Calculated properties

| formula | system | functional | remark | result |
|---|---|---|---|---|
| amorphous 1:3:6 indium-gallium-zinc oxide | O atom (bonded to 1 Ga and 3 Zn; 3.20 Å from the defect) at an O vacancy holding one H (charge -1; as H on metal; the missing O was bonded to 1 Ga and 3 Zn; nearest metals Zn at 1.7 Å, Ga at 1.8 Å, Zn at 2.1 Å, Zn at 2.1 Å and Ga at 3.4 Å) | HSE06 on r²SCAN geometries | such values missed their lab check; a learned potential made the glass; it may ionize in a larger cell; metals trap two of the electrons, and in HSE06 such forms are almost never as stable as charge +1 | ¹⁷O quadrupolar coupling constant C_Q 2.94 MHz |
| In-Ga-O in the amorphous phase (In:Ga at. ratio 1:1) | O atom (bonded to 1 In and 2 Ga; 3.51 Å from the defect) at interstitial H (charge +1; as a hydroxyl; nearest metals In at 2.5 Å, Ga at 2.5 Å, Ga at 2.7 Å, Ga at 3.1 Å and Ga at 3.1 Å) | r2SCAN meta-GGA | such values missed their lab check; a learned potential made the glass; includes a lasting rearrangement of the glass; the sign means little, as η is near 1 | ¹⁷O quadrupolar coupling constant C_Q 3.76 MHz; EFG asymmetry parameter η 0.97 |
| In-Zn-O in the amorphous phase (In:Zn at. ratio 2:1) | O atom (bonded to 3 In and 1 Zn; 2.95 Å from the defect) at interstitial H (charge +1; as a hydroxyl; nearest metals In at 2.6 Å, Zn at 2.6 Å, In at 2.7 Å, In at 2.7 Å and In at 3.0 Å) | r2SCAN meta-GGA | such values missed their lab check; a learned potential made the glass; includes a lasting rearrangement of the glass | ¹⁷O quadrupolar coupling constant C_Q 1.93 MHz; EFG asymmetry parameter η 0.15 |
| In-Ga-O in the amorphous phase (In:Ga at. ratio 3:1) | O atom (bonded to 2 In and 2 Ga at 1.97 to 2.33 Å), pristine, quenched model 6 | LAK on r²SCAN geometries | such values missed their lab check; a learned potential made the glass | ¹⁷O quadrupolar coupling constant C_Q 0.96 MHz |
| In-Zn-O in the amorphous phase (In:Zn at. ratio 1:1) | O atom (bonded to 2 In and 2 Zn; 2.64 Å from the defect) at an O vacancy with one H 3.6 Å away (charge -1; as H on metal; the missing O was bonded to 1 In and 3 Zn; the metals nearest to the vacant site are In at 2.0 Å, Zn at 2.1 Å, In at 2.4 Å, In at 2.6 Å and Zn at 3.1 Å) | LAK on r²SCAN geometries | such values missed their lab check; a learned potential made the glass; it may ionize in a larger cell; metals trap two of the electrons, and in HSE06 such forms are almost never as stable as charge +1 | ¹⁷O quadrupolar coupling constant C_Q -1.26 MHz |
| In-Zn-O in the amorphous phase (In:Zn at. ratio 1:2) | O atom (bonded to 2 In and 2 Zn; 2.73 Å from the defect) at an O vacancy (charge 0; the missing O was bonded to 1 In and 3 Zn; nearest metals Zn at 1.5 Å, Zn at 1.7 Å, Zn at 1.8 Å, In at 2.8 Å and In at 2.9 Å) | r2SCAN meta-GGA | such values missed their lab check; a learned potential made the glass | ¹⁷O quadrupolar coupling constant C_Q 2.16 MHz; EFG asymmetry parameter η 0.31 |
| In-Ga-O in the amorphous phase (In:Ga at. ratio 1:5) | O atom (bonded to 3 Ga; 2.43 Å from the defect) at an O vacancy with one H 3.2 Å away (charge -1; as H on metal; the missing O was bonded to 3 Ga; the metals nearest to the vacant site are Ga at 1.6 Å, In at 1.8 Å, Ga at 2.1 Å, Ga at 3.1 Å and Ga at 3.4 Å) | LAK on r²SCAN geometries | such values missed their lab check; a learned potential made the glass; metals trap two of the electrons, and in HSE06 such forms are almost never as stable as charge +1 | ¹⁷O quadrupolar coupling constant C_Q 6.05 MHz |
| In-Zn-O in the amorphous phase (In:Zn at. ratio 1:3) | O atom (bonded to 1 In and 3 Zn; 2.17 Å from the defect) at an O vacancy holding one H (charge +1; as H on metal; the missing O was bonded to 1 In and 3 Zn; nearest metals In at 1.8 Å, Zn at 2.1 Å, Zn at 2.2 Å, Zn at 2.2 Å and In at 3.3 Å) | r2SCAN meta-GGA | such values missed their lab check; a learned potential made the glass | ¹⁷O quadrupolar coupling constant C_Q -1.90 MHz; EFG asymmetry parameter η 0.37 |
| In2O3 in the amorphous state | O atom (bonded to 3 In at 2.14 to 2.15 Å), pristine, quenched model 7 | r²SCAN with semicore states | such values missed their lab check; a learned potential made the glass; the sign means little, as η is near 1 | ¹⁷O quadrupolar coupling constant C_Q 3.42 MHz |
| In-Ga-O in the amorphous phase (In:Ga at. ratio 2:1) | O atom (bonded to 2 In and 1 Ga at 1.82 to 2.22 Å), pristine, quenched model 4 | LAK on r²SCAN geometries | such values missed their lab check; a learned potential made the glass; the sign means little, as η is near 1 | ¹⁷O quadrupolar coupling constant C_Q -5.70 MHz |
| amorphous 2:1:3 indium-gallium-zinc oxide | O atom (bonded to 3 In and 1 Zn; 3.84 Å from the defect) at interstitial H (charge -1; as H on metal; nearest metals Zn at 1.7 Å, Zn at 1.9 Å, Zn at 2.5 Å, Zn at 2.8 Å and Zn at 3.1 Å) | LAK on r²SCAN geometries | such values missed their lab check; a learned potential made the glass; usually not the lowest form at this charge; includes a lasting rearrangement of the glass | ¹⁷O quadrupolar coupling constant C_Q -2.51 MHz |
| Ga-Zn-O in the amorphous phase (Ga:Zn at. ratio 1:2) | O atom (bonded to 3 Ga; 2.83 Å from the defect) at interstitial H (charge -1; as H on metal; nearest metals Zn at 1.7 Å, Ga at 1.7 Å, Zn at 2.7 Å, Zn at 3.0 Å and Zn at 3.1 Å) | LAK on r²SCAN geometries | such values missed their lab check; a learned potential made the glass; usually not the lowest form at this charge | ¹⁷O quadrupolar coupling constant C_Q 4.15 MHz |
| In-Ga-O in the amorphous phase (In:Ga at. ratio 1:2) | O atom (bonded to 2 In and 1 Ga at 1.85 to 2.12 Å), pristine, quenched model 4 | LAK on r²SCAN geometries | such values missed their lab check; a learned potential made the glass | ¹⁷O quadrupolar coupling constant C_Q 4.79 MHz |
| amorphous 2:3:1 indium-gallium-zinc oxide | O atom (bonded to 3 In and 1 Ga at 1.90 to 2.38 Å), pristine, quenched model 5 | r²SCAN with semicore states | such values missed their lab check; a learned potential made the glass | ¹⁷O quadrupolar coupling constant C_Q -2.69 MHz |
| Ga2O3 in the amorphous state | O atom (bonded to 4 Ga; to 3 Ga without the defect; 2.73 Å from the defect) at an O vacancy (charge 0; the missing O was bonded to 3 Ga; nearest metals Ga at 2.1 Å, Ga at 2.1 Å, Ga at 2.3 Å, Ga at 3.0 Å and Ga at 3.2 Å) | LAK on r²SCAN geometries | such values missed their lab check; a learned potential made the glass | ¹⁷O quadrupolar coupling constant C_Q -2.58 MHz |
| amorphous 1:4:1 indium-gallium-zinc oxide | O atom (bonded to 1 In, 1 Ga and 1 Zn; 3.58 Å from the defect) (the lower in coupling of 2 such) at an O vacancy (charge +2; the missing O was bonded to 2 Ga and 1 Zn; nearest metals Zn at 2.0 Å, Ga at 2.3 Å, Ga at 2.6 Å, In at 3.0 Å and Ga at 3.7 Å) | r2SCAN meta-GGA | such values missed their lab check; a learned potential made the glass; includes a lasting rearrangement of the glass | ¹⁷O quadrupolar coupling constant C_Q 4.76 MHz; EFG asymmetry parameter η 0.41 |
| amorphous In-Ga-Zn oxide (In:Ga:Zn = 3:1:2) | O atom (bonded to 2 In and 1 Ga; 3.96 Å from the defect) at interstitial H (charge +1; as a hydroxyl; nearest metals Zn at 2.3 Å, Zn at 2.5 Å, Zn at 2.8 Å, Ga at 3.1 Å and Zn at 3.1 Å) | HSE06 on r²SCAN geometries | such values missed their lab check; a learned potential made the glass | ¹⁷O quadrupolar coupling constant C_Q 5.02 MHz |
| amorphous In-Ga-Zn oxide (In:Ga:Zn = 2:1:2) | O atom (bonded to 2 In and 1 Zn at 1.91 to 2.06 Å), defect-free, quenched sample 5 | r²SCAN with semicore states | such values missed their lab check; a learned potential made the glass | ¹⁷O quadrupolar coupling constant C_Q 4.88 MHz |
| amorphous Ga-Zn oxide (Ga:Zn = 1:5) | O atom (bonded to 4 Zn at 1.90 to 1.99 Å), defect-free, quenched sample 7 | r²SCAN with semicore states | such values missed their lab check; a learned potential made the glass | ¹⁷O quadrupolar coupling constant C_Q 2.40 MHz |
| amorphous In-Zn oxide (In:Zn = 1:5) | O atom (bonded to 4 Zn at 1.87 to 2.19 Å), defect-free, quenched sample 6 | r²SCAN with semicore states | such values missed their lab check; a learned potential made the glass | ¹⁷O quadrupolar coupling constant C_Q 3.11 MHz |
| amorphous 10:1:1 indium-gallium-zinc oxide | O atom (bonded to 4 In; 2.90 Å from the defect) at an O vacancy (charge 0; the missing O was bonded to 3 In and 1 Ga; nearest metals Ga at 1.7 Å, In at 1.9 Å, In at 2.4 Å, In at 2.9 Å and In at 3.5 Å) | r2SCAN meta-GGA | such values missed their lab check; a learned potential made the glass | ¹⁷O quadrupolar coupling constant C_Q 2.21 MHz; EFG asymmetry parameter η 0.45 |
| a-InGaZnO4 at a low density of 5.53 g/cm³ | O atom (bonded to 1 Ga and 2 Zn; to 1 In, 1 Ga and 2 Zn without the defect; 2.76 Å from the defect) at an O vacancy with one H 2.7 Å away (charge -1; as H on metal; the missing O was bonded to 1 Ga and 2 Zn; the metals nearest to the vacant site are Ga at 1.4 Å, Zn at 1.8 Å, Ga at 2.9 Å, Zn at 3.4 Å and Ga at 3.7 Å) | HSE06 on r²SCAN geometries | such values missed their lab check; a learned potential made the glass; metals trap two of the electrons, and in HSE06 such forms are almost never as stable as charge +1 | ¹⁷O quadrupolar coupling constant C_Q 5.10 MHz |
| amorphous 1:3:2 indium-gallium-zinc oxide | O atom (bonded to 2 Ga and 1 Zn; 3.55 Å from the defect) at interstitial H (charge +1; as a hydroxyl; nearest metals Ga at 2.3 Å, Zn at 2.4 Å, Zn at 2.5 Å, Zn at 2.7 Å and Ga at 2.9 Å) | HSE06 on r²SCAN geometries | such values missed their lab check; a learned potential made the glass; includes a lasting rearrangement of the glass | ¹⁷O quadrupolar coupling constant C_Q 5.95 MHz |
| amorphous In-Ga-Zn oxide (In:Ga:Zn = 3:1:1) | O atom (bonded to 3 In and 1 Zn; 3.75 Å from the defect) at interstitial H (charge -1; as H on metal; nearest metals Zn at 1.9 Å, In at 1.9 Å, In at 2.1 Å, In at 3.1 Å and In at 3.2 Å) | r2SCAN meta-GGA | such values missed their lab check; a learned potential made the glass; usually not the lowest form at this charge; includes a lasting rearrangement of the glass | ¹⁷O quadrupolar coupling constant C_Q 2.48 MHz; EFG asymmetry parameter η 0.81 |
| amorphous 3:2:1 indium-gallium-zinc oxide | O atom (bonded to 2 Ga and 1 Zn; 2.86 Å from the defect) at an O vacancy with one H 2.9 Å away (charge -1; as H on metal; the missing O was bonded to 1 In, 1 Ga and 2 Zn; the metals nearest to the vacant site are Ga at 1.7 Å, In at 1.9 Å, Zn at 2.2 Å, Zn at 2.3 Å and In at 3.6 Å) | LAK on r²SCAN geometries | such values missed their lab check; a learned potential made the glass; it may ionize in a larger cell; metals trap two of the electrons, and in HSE06 such forms are almost never as stable as charge +1 | ¹⁷O quadrupolar coupling constant C_Q 4.70 MHz |
| amorphous Ga-Zn oxide (Ga:Zn = 5:1) | O atom (bonded to 3 Ga and 1 Zn; to 2 Ga and 1 Zn without the defect; 2.84 Å from the defect) at interstitial H (charge -1; as H on metal; nearest metals Ga at 1.5 Å, Zn at 2.0 Å, Ga at 3.0 Å, Ga at 3.3 Å and Ga at 3.3 Å) | LAK on r²SCAN geometries | such values missed their lab check; a learned potential made the glass; usually not the lowest form at this charge; includes a lasting rearrangement of the glass | ¹⁷O quadrupolar coupling constant C_Q 3.29 MHz |
| In-Zn-O in the amorphous phase (In:Zn at. ratio 5:1) | O atom (bonded to 4 In; 3.46 Å from the defect) at an O vacancy (charge 0; the missing O was bonded to 4 In; nearest metals In at 1.9 Å, In at 1.9 Å, In at 2.3 Å, In at 2.4 Å and In at 3.8 Å) | HSE06 on r²SCAN geometries | such values missed their lab check; a learned potential made the glass; it may ionize in a larger cell | ¹⁷O quadrupolar coupling constant C_Q 2.96 MHz |
| amorphous Ga-Zn oxide (Ga:Zn = 2:1) | O atom (bonded to 2 Ga and 1 Zn; 2.85 Å from the defect) at an O vacancy (charge 0; the missing O was bonded to 2 Ga and 1 Zn; nearest metals Ga at 1.4 Å, Ga at 1.6 Å, Zn at 2.4 Å, Ga at 3.1 Å and Ga at 3.3 Å) | HSE06 on r²SCAN geometries | such values missed their lab check; a learned potential made the glass | ¹⁷O quadrupolar coupling constant C_Q 5.45 MHz |
| amorphous 1:2:1 indium-gallium-zinc oxide | O atom (bonded to 1 In and 2 Ga at 1.81 to 2.13 Å), pristine, quenched model 7 | LAK on r²SCAN geometries | such values missed their lab check; a learned potential made the glass | ¹⁷O quadrupolar coupling constant C_Q 5.55 MHz |
| amorphous 4:1:1 indium-gallium-zinc oxide | O atom (bonded to 2 In and 1 Zn; 3.69 Å from the defect) at interstitial H (charge -1; as a hydroxyl; nearest metals In at 2.5 Å, In at 2.7 Å, In at 2.8 Å, In at 3.2 Å and In at 3.3 Å) | HSE06 on r²SCAN geometries | such values missed their lab check; a learned potential made the glass; metals trap two of the electrons, and in HSE06 such forms are almost never as stable as charge +1; includes a lasting rearrangement of the glass; the sign means little, as η is near 1 | ¹⁷O quadrupolar coupling constant C_Q -5.14 MHz |
| amorphous In-Ga-Zn oxide (In:Ga:Zn = 1:1:4) | O atom (bonded to 3 Zn; 3.49 Å from the defect) at interstitial H (charge -1; as a hydroxyl; nearest metals Zn at 2.3 Å, Zn at 2.5 Å, Zn at 2.5 Å, Zn at 2.6 Å and Ga at 2.9 Å) | LAK on r²SCAN geometries | such values missed their lab check; a learned potential made the glass; it may ionize in a larger cell; metals trap two of the electrons, and in HSE06 such forms are almost never as stable as charge +1; includes a lasting rearrangement of the glass | ¹⁷O quadrupolar coupling constant C_Q 4.56 MHz |
| Ga-Zn-O in the amorphous phase (Ga:Zn at. ratio 1:1) | O atom (of a hydroxyl; neighbours Zn at 2.04 Å (which has 4 O), Zn at 2.08 Å (4 O), Zn at 2.15 Å (4 O); H at 0.983 Å; 0.98 Å from the defect) at interstitial H (charge +1; as a hydroxyl; nearest metals Zn at 2.4 Å, Zn at 2.5 Å, Zn at 2.5 Å, Ga at 3.0 Å and Zn at 3.0 Å) | HSE06 on r²SCAN geometries | such values missed their lab check; a learned potential made the glass | ¹⁷O quadrupolar coupling constant C_Q -4.83 MHz; EFG asymmetry parameter η 0.53 |